Simulation summary

| Compound | Symmetry | System | Method | Surface energy [J/m²] |
|---|---|---|---|---|
| LiTa3Ru4 | I4/mmm | (001) surface | DFT (r2SCAN) | 2.7 |